With optB86b-vdW on r²SCAN geometries, we obtain for Pt on Ta's site in TaC (Fm-3m) (remark: not checked against measurements) a solution energy (against bulk Pt and bulk Ta) of 5.33 eV.
Calculations on one triplet O2 molecule in amorphous Si₂₈B₂₄N₅₄C₈H₁₀ cell representing SiBCN with 8 at.% H (lowest-energy site in one cell, centered 2.66 Å from the nearest atom of the pristine glass, shortest contact O–H 2.27 Å) with rev-vdW-DF2 on r²SCAN+rVV10 geometries (remark: not checked against measurements; the glass is a bond-switching model; the search can miss sites where the gas takes an electron or reacts; another electronic state may be lower; a lower site may be missing) yield a solution energy (from the free gas, negative if bound) of -0.41 eV.
Calculations on an In_Al center in TiAl₃ (titanium trialuminide) (I4/mmm, No. 139) (most favorable crystallographically distinct site, rich conditions limited only by the pure elements or spontaneous vacancies, no other intermetallics or compounds included) with PBEsol on r²SCAN geometries (remark: not checked against measurements) yield a solution energy (Ti-rich, In from bulk In) of 0.11 eV and a solution energy (Al-rich, In from bulk In) of 0.65 eV.
With rev-vdW-DF2 on r²SCAN+rVV10 geometries, we obtain for one NO molecule in BPSG (Si₂₈B₆P₄O₇₅ model, Si:B:P = 14:3:2) (lowest-energy site in one cell, centered 2.76 Å from the nearest atom of the pristine glass, shortest contact N–O 2.68 Å) (remark: not checked against measurements; the glass is a bond-switching model; the search can miss sites where the gas takes an electron or reacts) a solution energy (from the free gas, negative if bound) of -0.30 eV.
With PBEsol on rescaled r²SCAN geometries, we obtain for an Iᵢ center in Rh (metallic rhodium) (Fm3̄m, No. 225) (most stable configuration, I chemical potential from HI (reactant) and H₂ (product)) (remark: not checked against measurements; the small cell strains the interstitial, raising its energy) a solution energy (without zero-point energy) of 8.65 eV and a solution energy (with zero-point energy from r2SCAN) of 8.69 eV.
With r²SCAN+rVV10 on rescaled r²SCAN geometries, we obtain for B trapped at a vacancy in Al (Fm-3m) (B next to 5 Al, including the vacancy's formation, B taken from B2H6 with release of H2) (remark: not checked against measurements) a solution energy (without zero-point energy) of 2.20 eV and a solution energy (with zero-point energy from r2SCAN) of 1.86 eV.
With optB86b-vdW on r²SCAN geometries, we obtain for a Ru_Ti center in TiB₂ (titanium diboride) (P6/mmm, No. 191) (rich conditions defined by equilibrium with the elemental solids or by vacancy formation energies falling to zero, other intermetallic or compound phases disregarded) (remark: not checked against measurements; may not be converged with the cell's size) a solution energy (Ti-rich, Ru from bulk Ru) of 3.94 eV and a solution energy (B-rich, Ru from bulk Ru) of 0.65 eV.
With RPBE on r²SCAN geometries, we obtain for an extra Cu atom in amorphous TiB2 (relaxed from the largest voids, mean over sites) (remark: not checked against measurements; a learned potential made the glass; the glass settled further at some sites) a solution energy (against bulk Cu) of 0.05 eV.
With DFT (r2SCAN), we obtain for an extra Tl atom in hydrogenated amorphous silicon nitride (SiN:H) with 20% H (charge +2, Fermi level at mid-gap, mean over cells' lowest sites) (remark: not checked against measurements; the glass is a bond-switching model; charge or spin leaves the guest in some cells; the guest binds to a flaw of the glass in some cells) a solution energy (against bulk Tl) of 3.38 eV and a solution energy (against a free Tl atom) of 1.30 eV.
With r²SCAN on r²SCAN+rVV10 geometries, we obtain for one Kr atom in hydrogenated amorphous silicon carbonitride (SiCN:H) with 21% H (modelled as Si46N32C26H28) (at one cell's lowest site, centred 2.08 Å from the nearest atom of the undisturbed glass, closest contact Kr to H 2.63 Å) (remark: not checked against measurements; the glass is a bond-switching model; bonds of the glass change) a solution energy (from the free gas, negative if bound) of 0.18 eV.
With RPBE on r²SCAN geometries, we obtain for an additional silver atom in the amorphous TiN matrix (largest-void insertion with ionic relaxation, mean of the per-site values) (remark: not checked against measurements; a learned potential made the glass; the glass settled further at some sites) a solution energy (against bulk Ag) of 1.95 eV.
With DD-PBE0 on r²SCAN geometries, we obtain for an interstitial molybdenum impurity in amorphous hydrogenated silicon-rich nitride (SiN:H, 13% H) (q = +1, EF = Eg/2 above the VBM, average of the lowest-energy sites of all cells) (remark: not checked against measurements; the glass is a bond-switching model) a solution energy (against a free Mo atom) of -2.92 eV.